{"formula": "CuYSrS3", "sg": "Cmcm", "xc": "PET-OMat-S (machine-learned potential)", "lowest optical phonon at the zone centre (negative if imaginary) [cm⁻¹]": 62.48}
{"formula": "ordered PbS0.6Se0.4", "sg": "R-3m", "case": "-4.5% axial strain along [0001] at fixed cross-section", "xc": "DFT-PBEsol", "lowest optical phonon at the zone centre (negative if imaginary) [cm⁻¹]": 37.84}